W3Al2GeSi3 (C2)
functional: DFT (r2SCAN)
spin polarisation of the current, negative for the minority spin: 0.00 %
lowest plasma frequency of any direction: 2.30 eV
highest plasma frequency of any direction: 3.65 eV
resistivity times mean free path: 22.9 10⁻¹⁶ Ω m²
resistivity times mean free path, along the best axis: 15.9 10⁻¹⁶ Ω m²
resistivity times mean free path, along the worst axis: 31.3 10⁻¹⁶ Ω m²